First-principles data

formula	symmetry	method	result
La2YPt3Ge4	P-4m2	r²SCAN	average QTAIM atomic volume of La 22.1 Å³; average QTAIM atomic volume of Y 15.2 Å³; average QTAIM atomic volume of Pt 25.1 Å³; average QTAIM atomic volume of Ge 19.2 Å³
CoNiPd2	P4/mmm	r²SCAN	average QTAIM atomic volume of Co 10.6 Å³; average QTAIM atomic volume of Ni 11.1 Å³; average QTAIM atomic volume of Pd 15.4 Å³
monoclinic LaMg11In	C2/m, no. 12	r²SCAN	average QTAIM atomic volume of La 30.0 Å³; average QTAIM atomic volume of Mg 15.5 Å³; average QTAIM atomic volume of In 66.8 Å³
Ca3Ag5	P-62m	r²SCAN	average QTAIM atomic volume of Ca 14.9 Å³; average QTAIM atomic volume of Ag 29.3 Å³
TiV3O8	Cc	r2SCAN+U	average QTAIM atomic volume of Ti 7.2 Å³; average QTAIM atomic volume of V 7.1 Å³; average QTAIM atomic volume of O 13.6 Å³
orthorhombic C6H3Br3O2	P2_12_12_1, no. 19	r2SCAN+rVV10	average QTAIM atomic volume of C 9.2 Å³; average QTAIM atomic volume of H 3.6 Å³; average QTAIM atomic volume of O 16.2 Å³; average QTAIM atomic volume of Br 32.9 Å³
orthorhombic ErNiGe	Pnma, no. 62	r²SCAN	average QTAIM atomic volume of Er 15.2 Å³; average QTAIM atomic volume of Ni 15.9 Å³; average QTAIM atomic volume of Ge 20.2 Å³
orthorhombic CuCdSnO4	Imma, no. 74	r2SCAN+U	average QTAIM atomic volume of Cu 10.0 Å³; average QTAIM atomic volume of Cd 16.7 Å³; average QTAIM atomic volume of Sn 10.0 Å³; average QTAIM atomic volume of O 13.2 Å³
tetragonal CaLaMgAg	P4mm, no. 99	r²SCAN	average QTAIM atomic volume of Ca 16.7 Å³; average QTAIM atomic volume of La 29.1 Å³; average QTAIM atomic volume of Mg 33.6 Å³; average QTAIM atomic volume of Ag 35.5 Å³
trigonal RbSbTeO6	P312, no. 149	r²SCAN	average QTAIM atomic volume of Rb 27.3 Å³; average QTAIM atomic volume of Sb 9.3 Å³; average QTAIM atomic volume of Te 8.8 Å³; average QTAIM atomic volume of O 16.3 Å³
orthorhombic HfCo2SiC	Cmcm, no. 63	r²SCAN	average QTAIM atomic volume of Hf 12.3 Å³; average QTAIM atomic volume of Co 11.6 Å³; average QTAIM atomic volume of Si 12.3 Å³; average QTAIM atomic volume of C 11.3 Å³
rhombohedral CaGa3(BO3)4	R32, no. 155	r²SCAN	average QTAIM atomic volume of Ca 11.7 Å³; average QTAIM atomic volume of Ga 6.9 Å³; average QTAIM atomic volume of B 1.4 Å³; average QTAIM atomic volume of O 13.0 Å³
Ni2VTe3	P21/m	r2SCAN+rVV10	average QTAIM atomic volume of Ni 12.9 Å³; average QTAIM atomic volume of V 10.8 Å³; average QTAIM atomic volume of Te 31.7 Å³
trigonal Rh2Ir2Cu	P-3m1, no. 164	r²SCAN	average QTAIM atomic volume of Rh 14.1 Å³; average QTAIM atomic volume of Ir 14.3 Å³; average QTAIM atomic volume of Cu 11.4 Å³
tetragonal CaLaRh2	P4/mmm, no. 123	r²SCAN	average QTAIM atomic volume of Ca 12.7 Å³; average QTAIM atomic volume of La 20.5 Å³; average QTAIM atomic volume of Rh 25.5 Å³
cubic mercury difluoride	-	r²SCAN	average QTAIM atomic volume of Hg 17.2 Å³; average QTAIM atomic volume of F 12.7 Å³